Z phase (TaCrN)
functional: PBEsol
volume: 10.9 Å³/atom

Pt$_{6}$Cu$_{2}$Zn (space group Fmmm)
functional: r²SCAN
volume: 14.2 Å³/atom